1. CH_ad → C$_{ad}$ + H_ad on the (10$\bar{1}$5) surface of Ru: r2SCAN+rVV10//rev-vdW-DF2 (remark: not checked against measurements) ΔE$_{rxn}$ (species adsorbed separately) -0.07 eV
2. MoCl$_4$ + Al → MoCl$_3$ + AlCl reaction with all species adsorbed on Mo(111): RPBE//rev-vdW-DF2 (remark: this method puts whole depositions too far uphill) ΔE$_{rxn}$ (species adsorbed separately) -2.03 eV
3. densified vitreous SiO$_2$, reaction Si-O + H2O → Si-OH + H-O of one molecule with one Si-O bond, one bond selected for low E$_{TS}$, r = 1.62 Å, CN(attacked Si) = 4 O, CN(leaving O) = 2 Si, θ(Si–O–Si) = 138°: PBE0-D3(BJ) on r2SCAN+rVV10 geometries (remark: the same calculation in r2SCAN+rVV10 missed its lab check on reaction energies; the glass is a bond-switching model) E(product) − E(empty glass) − E(free molecule) -0.74 eV